{"compound": "α-cristobalite SiO2(101) with 4.9 single silanols per nm²", "system": "band of the rock of CH2 bonded to C and Ru (mixed with the wag of CH2 bonded to C and Ru; one mode per cell) at the reacting site after the step O-H* + Ru(EtCp)(dmpd) → O-Ru(dmpd)* + EtCpH (dmpd = 2,4-dimethylpentadienyl), 1.6 nm² cell", "method": "r2SCAN+rVV10", "remark": "the product may have lower forms", "share of the named motion in the band [%]": 30}